formula & space group & functional & result & expt. \\
\hline
orthorhombic Mo$_{3}$N$_{4}$ & Pbcn & r²SCAN+rVV10 & crystallographic density D$_{x}$ 7.56 g/cm3; energy above the convex hull of competing phases 10 meV/atom; cohesive energy of the solid 5.93 eV/atom; total DOS at the Fermi energy 0.01 per eV per atom & - \\
LaRuF7 & P21/c & r²SCAN+rVV10 & crystallographic density D$_{x}$ 5.16 g/cm3; energy above the convex hull of competing phases 40 meV/atom; cohesive energy of the solid 4.97 eV/atom & - \\
monoclinic H$_{3}$O$_{2}$Fe$_{2}$As$_{4}$F$_{25}$ & P2$_{1}$/m & r²SCAN+U+rVV10 & crystallographic density D$_{x}$ 3.27 g/cm3 & - \\
triclinic In$_{3}$Ge$_{3}$Te$_{5}$ & P1 & r²SCAN+rVV10 & crystallographic density D$_{x}$ 5.58 g/cm3; cohesive energy of the solid 3.16 eV/atom; total DOS at the Fermi energy 0.038 per eV per atom & - \\
tetragonal GeSeS & P$\bar{4}$ & r²SCAN+rVV10 & crystallographic density D$_{x}$ 4.06 g/cm3; energy above the convex hull of competing phases 1 meV/atom; cohesive energy of the solid 3.63 eV/atom & GeSeS (α): density 4 g/cm³ \\
monoclinic WHfO$_{4}$ & P2$_{1}$/c & r2SCAN & crystallographic density D$_{x}$ 10.40 g/cm3; energy above the convex hull of competing phases 25 meV/atom; cohesive energy of the solid 7.21 eV/atom; total DOS at the Fermi energy 0.07 per eV per atom & - \\
tetragonal TiMn$_{3}$N$_{3}$ & P4/nmm & r2SCAN & crystallographic density D$_{x}$ 5.89 g/cm3; energy above the convex hull of competing phases 7 meV/atom; cohesive energy of the solid 5.07 eV/atom; total DOS at the Fermi energy 0.33 per eV per atom & - \\
SrSi2B2O8 & Pnma & r2SCAN & crystallographic density D$_{x}$ 3.37 g/cm3; energy above the convex hull of competing phases -13 meV/atom; cohesive energy of the solid 6.52 eV/atom & - \\